Simulation summary

1. N2H4* + Cl* → NH2NH* + HCl* over Ir(111) at an Cl precoverage of 7.8 per nm², cell cross-section 1.03 nm^2: rev-vdW-DF2 (remark: this method missed its lab check on clean surfaces' barriers; the layer rearranges into a higher form than its reference, and a lower one may exist; the barrier may be too high, as the path starts above the reactants' lowest state; the search may have missed a lower arrangement of the layer) activation barrier from the separately adsorbed reactants 1.12 eV